At the HSE06 hybrid DFT level, N on O's site next to Nb on Zr's site in monoclinic ZrO2 (space group P21/c) (charge -1, spin 1/2, on the O site with 4 Zr at a mean 2.21 Å, about C1 symmetry, nucleus: Zr with 6 O at 2.07 to 2.31 Å and 1 N at 2.19 Å, 3.34 Å from the atom with the most spin) (remark: hardly checked against measurements for such a metal; the isotropic part is numerically unsure by about 3 MHz; the isotropic part lacks core polarization) shows a ⁹¹Zr hyperfine interaction tensor eigenvalue closest to zero of -3.30 MHz, an A(⁹¹Zr) principal value (middle in magnitude) of -5.19 MHz and a largest-magnitude principal value of the ⁹¹Zr hyperfine tensor of -7.11 MHz.